Computed values

At the r²SCAN-D4//ωB97X-D3(BJ) level, GeI⁻ formation by electron attachment to gas-phase GeClI with loss of a neutral chlorine atom (remark: not checked against measurements) shows a thermochemical threshold energy at 0 K of 2.39 eV.